When the reaction N-H* + Ru(tmm)(CO)3 → N-Ru(CO)3(tmm·H)* (Ru(tmm)(CO)3 = tricarbonyl(trimethylenemethane)ruthenium) at a full inhibitor layer of benzotriazole (bound by benzotriazole + NH2* → C6H4N3* + NH3; 3.4 per nm²) on amorphous Si3N4, surface groups: 4.3 NH2/nm² + 4.3 NH/nm² (1.16 nm² surface unit cell) is calculated with optB88-vdW//r2SCAN+rVV10 (remark: not checked against measurements; a higher saddle may lie on the way; from a constrained structure, not a true saddle; its edge-sharing tetrahedra may be unusually reactive; one patch of a glass that a learned potential made; the slab has a lower form; the true top may be higher), the saddle-point energy relative to the isolated reactants is 2.08 eV, the energy barrier with respect to the adsorbed state is 2.87 eV and the change in transition-state energy on inhibition, inhibited minus uninhibited, most favourable site on each surface is 1.95 eV.

When the band of the antisymmetric C-H stretch of CH3 bonded to O (one mode per cell) at the reacting site after the step O-H* + Hf(MeCp)2Me(OMe) → O-Hf(MeCp)2(OMe)* + CH4 on hydroxylated α-Al2O3(0001) (15.3 bridging OH/nm²) (1.4 nm² supercell) is calculated with rev-vdW-DF2 (remark: not checked against measurements; the product may have lower forms), the out-of-plane IR intensity per cell is 16 km/mol.

We ran HSE06 on the O–O complex (O_i–O_i) in low quartz (silica) (global-minimum configuration found for each charge state) (remark: not checked against measurements) and found that its Ω_rel for q = -2 with E_F at the valence-band maximum is 35.7 Å3, its defect relaxation volume in charge state -2 at E_F = E_CBM is 2.0 Å3, its biaxial strain coefficient of the formation energy ((001) plane, tensile strain positive) in charge state -2, Fermi energy at the valence-band maximum is -147 meV/%, its strain derivative of the defect formation energy for uniaxial stress along [100] (tensile strain positive), charge state -2, E_F at the VBM, minimum over defect orientations is -104 meV/% and its upper limit over orientations of the formation energy vs. tensile strain slope, uniaxial stress along [100], charge -2, Fermi energy at the valence band edge is -40 meV/%.

We ran r²SCAN on a Zn atom (bonded to 4 O; 3.84 Å from the defect) at interstitial H (charge -1; as H on metal; nearest metals Ga at 1.7 Å, Zn at 1.8 Å, Zn at 2.1 Å, Zn at 3.3 Å and Ga at 3.7 Å) in low-density non-crystalline InGaZnO4 (mass density 5.53 g/cm³) (remark: such values missed their lab check; a learned potential made the glass; usually not the lowest form at this charge; includes a lasting rearrangement of the glass) and found that its ⁶⁷Zn C_Q is -26.4 MHz and its η (EFG) is 0.55.

When CH2CHC* → CHCHC* + H* on the Al-terminated RuAl(100) surface is calculated with optB88-vdW//rev-vdW-DF2 (remark: not checked against measurements), the ΔE_rxn (species adsorbed separately) is 0.29 eV.

We ran transition-state theory on optB88-vdW//r2SCAN+rVV10 on the reaction pyrrole → C4H4N* + H* (by C-H scission, with the H going to the surface's N) on clean TiN (100) facet (1.16 nm² surface unit cell, gas-phase pressure of 10 Pa) (remark: r2SCAN+rVV10 missed its lab check on sticking probabilities; its electronic state is in doubt; with estimated vibrations) and found that its log k (base 10, k in s⁻¹) for the surface reaction from the adsorbed state at 250 °C is 1.2.

We ran scalar-relativistic Hartree-Fock on a pair of neutral He and As atoms in vacuum (classical trajectories on the repulsive branch of the lowest potential curve found, at the stated c.m. energy) (remark: not checked against measurements) and found that its MTCS at 100 eV is 1.39 Å², its MTCS at 300 eV is 0.664 Å², its MTCS at 1000 eV is 0.247 Å² and its MTCS at 3000 eV is 0.0892 Å².

When the reaction O-H* + Hf(MeCp)2Me2 → O-Hf(MeCp)Me2* + MeCpH (Hf(MeCp)2Me2 = dimethylbis(methylcyclopentadienyl)hafnium) on a-Ta2O5 (4.7 OH/nm²) (1.27 nm² surface unit cell) is calculated with r2SCAN+rVV10 (remark: not checked against measurements; one patch of a glass that a learned potential made; the slab has a lower form), the reaction energy with the products still adsorbed, referenced to the separated reactants is -1.43 eV, the E(separated products) − E(separated reactants) is -0.73 eV and the by-product desorption energy is 0.70 eV.

When interstitial Pt (Pt_i) in 4H-silicon carbide (total magnetic moment 1 μB for q = -1 and 0 μB for q = -2) is calculated with DD-r2SCAN (remark: such values missed their lab check), the lattice relaxation energy in charge state -1, starting from the relaxed structure of charge state -2 is 0.57 eV, the Huang-Rhys parameter for charge state -1, from the relaxed geometry of charge state -2 is 12, the effective phonon energy ħΩ in charge state -1, along the -1/-2 configuration coordinate is 43 meV, the lattice relaxation energy in charge state -2, starting from the relaxed structure of charge state -1 is 0.51 eV, the Huang-Rhys parameter for charge state -2, from the relaxed geometry of charge state -1 is 10 and the effective phonon energy ħΩ in charge state -2, along the -1/-2 configuration coordinate is 45 meV.

When an Al dopant on a Ge site (Al_Ge) in zinc blende GeSi is calculated with DD-RSH-CAM + a hydrogenic model with r2SCAN's band mass (remark: this method missed its lab check), the (0/−1) level relative to the valence band maximum is 0.03 eV and the (0/−1) level's depth below the conduction band minimum is 0.98 eV.

When a C atom (bonded to 2 H, O and C; C-O 1.50 Å, C-C 1.50 Å) of intact adsorbed Si(OEt)4 on clean Si(100)-p(2×2) surface with asymmetric dimers (areal coverage of 0.85 per square nanometer) is calculated with PBEsol ΔSCF on r2SCAN+rVV10 geometries (remark: its lab check passed, but had no case like this; at best metastable, as a reacted form is lower; less sure, as electrons probably drifted into a level that the hole pulls down), the C 1s core-electron binding energy (CEBE) from the adsorbate-free substrate's vacuum level on a scale anchored to one measured line is 291.83 eV.

When an unsupported (110) nanosheet comprising 6 cationic layers of t-HfO2 (P42/nmc) (Miller indices referred to a 3.6 × 3.6 × 5.2 Å cell, 1 NH3 adsorbed per 26 Å² surface cell on each side) is calculated with HSE06 on r2SCAN+rVV10 geometries (remark: not checked against measurements; the film left that phase as it relaxed, and what it became depends on the search), the surface excess energy per unit area relative to the parent crystal and gaseous NH3 at 0 K, averaged over both sides is 0.316 J/m2 and the ΔE vs. bulk m-phase (P21/c) and free NH3 at 0 K is 240.2 meV per cation.

When H + ReF6 → HF + ReF5 (abstraction, gas phase) is calculated with ωB97X-D3(BJ), the Δ_rS(298 K, 1 bar) is 48.6 J/(mol K) and the zero-point energy difference (products minus reactants) is 19.3 kJ mol⁻¹.

We ran BEEF-vdW on rescaled rev-vdW-DF2 geometries on Mo substituting for one Co atom at a depth of 0.7 Å in Si-terminated CoSi2(111) (remark: the same calculation in rev-vdW-DF2 missed its lab check on pure metals; the thin clean slab is slightly more stable with its upper planes slid; reference state: a whole plane shifted sideways, so it may depend on the slab's size) and found that its energy of segregation from the corresponding site 3.8 Å deep to this site (negative if favorable) is -0.68 eV.

When shear displacement of 1/2[1-10] across the (111) slip plane in ZnS (zinc sulfide) in F-43m, #216 (shuffle set, p = 10×10²⁰ cm⁻³) is calculated with HSE06 on r2SCAN geometries (remark: not checked against measurements), the γ_usf, relaxed parallel as well as perpendicular to the slip plane is 814 mJ/m².

We ran r²SCAN on an O atom (bonded to 1 In, 1 Ga and 2 Zn; 2.61 Å from the defect) at an O vacancy holding one H (charge +1; as H on metal; the missing O was bonded to 1 In, 2 Ga and 1 Zn; nearest metals Ga at 1.8 Å, Zn at 1.9 Å, In at 2.6 Å, Ga at 2.9 Å and Ga at 3.3 Å) in amorphous 1:3:6 indium-gallium-zinc oxide (remark: not checked against measurements; a learned potential made the glass; includes a lasting rearrangement of the glass; without the cell's charged background, about 0.2 eV higher per unit of positive charge; with the core hole its sign may differ) and found that its initial-state contribution to the O 1s binding energy shift from the average over O atoms in the defect-free film is -0.37 eV and its initial-state O 1s core-level binding energy shift relative to the same atom in the defect-free structure is -0.23 eV.

When interstitial H next to interstitial H in anatase TiO2 in I41/amd (charge +2, C2h symmetry, local vibrational mode: the 2nd highest of 4, shared by the defect's H and H) is calculated with HSE06 at r2SCAN's lattice, the vibrational frequency in the harmonic approximation is 3637 1/cm.

We ran PBE0-D3(BJ)//ωB97X-D3(BJ) on the gas-phase dissociation BBr3(py) → BBr2(py) + Br (py: pyridine) (remark: not checked against measurements) and found that its BDE(0 K) is 2.91 eV.

We ran ωB97X-D3(BJ) on gaseous Al(CF3)Cl2 (name: dichloro(trifluoromethyl)aluminium) and found that its Al partial atomic charge (Hirshfeld) is 0.57 e, its Hirshfeld charge q(CF₃) is -0.23 e and its Hirshfeld partial charge on each chlorine atom is -0.17 e.

When the reaction CO* → C* + O* on Al-terminated θ-CuAl2(001) precovered with 10.9 O per nm² (1.46 nm² surface supercell) is calculated with RPBE//rev-vdW-DF2 (remark: the surface itself rearranges; the layer rearranges into a higher form than its reference, and a lower one may exist; the layer has a lower arrangement that the search missed; the saddle has no imaginary mode on a rigid slab; may include a further rebuilding of the surface; the saddle is mainly another motion than the bond's breaking), the activation energy of the reverse reaction from the separately adsorbed products is 3.12 eV.

We ran r2SCAN + T-matrix and Boltzmann transport on a Sn dopant on an Al site (Sn_Al) in B3 aluminum antimonide (charge state +1, free-carrier scattering neglected, defect concentration 1 × 10²⁰ cm⁻³) (remark: this method missed its lab check on dopants that give free carriers) and found that its avg. phonon-defect scattering rate (ΔM only, f = 0.5 THz) is 0.042 ns⁻¹, its avg. phonon-defect scattering rate (ΔM only, f = 1 THz) is 1.1 ns⁻¹, its avg. phonon-defect scattering rate (ΔM only, f = 1.5 THz) is 25 ns⁻¹, its avg. phonon-defect scattering rate (ΔM only, f = 2 THz) is 34 ns⁻¹ and its avg. phonon-defect scattering rate (ΔM only, f = 3 THz) is 17 ns⁻¹.

When the reaction BuSH → C4H9S* + H* (by C-H scission; BuSH = butanethiol) on clean ruthenium (0001) surface (1.01 nm² surface unit cell) is calculated with r2SCAN+rVV10 (remark: not checked against measurements), the energy of the adsorbed products relative to the separated reactants, with surface annealing is -2.51 eV.

When Mo((CH3)3CN)2(N(CH3)2)2 adsorbed on Mo(110) precovered with 14.3 Si per nm² (1.75 nm² surface supercell) is calculated with RPBE//rev-vdW-DF2 (remark: the same calculation in rev-vdW-DF2 missed its lab check on clean surfaces; an adsorbed state may be short-lived), the energy of adsorption (negative = exothermic) is 0.73 eV and the change in adsorbate binding energy from the clean surface (positive = weakened, negative = strengthened) is 1.16 eV.

When interstitial F (F_i) diffusion in TiSi (titanium monosilicide) in Pnma, #62 (top of the minimum-energy path for diffusion along [010], 1 Si and 2 Ti in the coordination shell of F) is calculated with r²SCAN (remark: rough, from a coarse k-mesh), the trace of the relaxation volume tensor is 13.5 Å3.

When HF adsorbed on Co(0001), with a full layer of H in fcc hollows (coverage 1.19 per nm², intact) is calculated with vdW-DF2 (remark: not checked against measurements), the adsorption energy, defined as E(adsorbate/surface) − E(surface) − E(free adsorbate) is -0.13 eV.

When the reaction Ir(EtCp)(chd)(g) + 9/4 (CH3)3CNH2(g) → Ir(s) + 79/8 C2H4(g) + 9/4 HCN(g) (chd: 1,3-cyclohexadiene) is calculated with CCSD(T) with measured sublimation enthalpies, the enthalpy change of the reaction at 298 K is 9.37 eV.

When a La dopant on an Al site (La_Al) in YAG (YAG) (substitutional 16a site bonded to 6 O, mean bond length at the site 1.92 Å, atoms exchanged with the pure elemental phases) is calculated with HSE06 (remark: a hybrid suits this metal reservoir poorly; not checked against measurements), the formation energy with the Fermi level at midgap is 1.84 eV, the favoured charge state with the Fermi energy at the middle of the band gap is 0.00 e, the formation energy at the VBM for charge state +2 is 1.21 eV, the formation energy at the VBM for charge state +1 is 1.45 eV and the formation energy at the VBM for charge state 0 is 1.84 eV.

We ran r2SCAN+rVV10 on an unsupported (001) nanosheet comprising 6 cationic layers of t-Hf0.5Zr0.5O2 (P42/nmc) (indexed with a = 3.6 Å, b = 3.6 Å, c = 5.2 Å, alternating Hf/Zr planes, -1.5% in-plane biaxial strain, unpassivated) (remark: not checked against measurements) and found that its average bond length in cation layer 1 from the surface (averaged over both surfaces) is 2.038 Å, its average bond length in cation layer 2 from the surface (averaged over both surfaces) is 2.098 Å and its average bond length in cation layer 3 from the surface (averaged over both surfaces) is 2.117 Å.

When a top La atom (originally bonded to 9 F) carrying 1 NMe3 on LaF3 surface with (0001) orientation (surface unit cell of 1.33 nm²) is calculated with r2SCAN+rVV10, the q_Bader(La) is 2.38 e, the summed ligand Bader charge is 0.07 e, the Δz(La), outward positive is 0.15 Å, the length of the shortest bond between La and a surface atom is 2.42 Å and the number of surface atoms still bonded to the La atom is 8.

We ran LDA on wurtzite Zn0.67Mg0.33O with Se on 2.08% of the anion sites (stress-free, one quasi-random Zn32Mg16O47Se cell) (remark: the same calculation in r2SCAN+rVV10 missed its lab check) and found that its electronic dielectric constant in the basal plane is 4.12 and its extraordinary component of the high-frequency dielectric tensor, E ∥ c is 4.21.

We ran r²SCAN on lanthanum-substituted ZrO2 in the polar oIII phase (Pca2_1, 12.5 cat.% dopant aggregated on neighboring cation sites, compensated by V_O on 3.12% of the O sublattice) (stress-free Zr28La4O62 cell, monodomain, 1 = long axis, 3 = polarization direction with fluorite as the nonpolar reference) (remark: not checked against measurements; the polar phase is strongly distorted) and found that its piezoelectric coefficient e33 is 1.32 C m⁻², its piezoelectric coefficient e31 is 0.84 C m⁻², its piezoelectric coefficient e32 is -1.58 C m⁻², its piezoelectric coefficient e15 is 0.99 C m⁻² and its piezoelectric coefficient e24 is 1.14 C m⁻².

We ran rev-vdW-DF2 on the CO adlayer on the Mo/N-terminated β-Mo2N(001) surface (1.08 nm² surface supercell) (remark: not checked against measurements; the surface itself rearranges; at best metastable in rev-vdW-DF2) and found that its adsorption energy per adsorbate averaged over the adlayer, 14.8 per square nanometre, negative if bound is -1.09 eV.